r²SCAN+rVV10 predicts that C14H14CoN8O2 (P21/c) has a minimum C–H interatomic distance of 1.08 angstrom, a nearest-neighbour N–N distance of 1.17 angstrom, a minimum C–O interatomic distance of 1.22 angstrom, a minimum C–N interatomic distance of 1.34 angstrom, a nearest-neighbour C–C distance of 1.38 angstrom and a minimum Co–N interatomic distance of 2.07 angstrom. r²SCAN+rVV10 gives ClI3U (C2/m) a minimum U–Cl interatomic distance of 2.49 angstrom and a minimum U–I interatomic distance of 3.05 angstrom.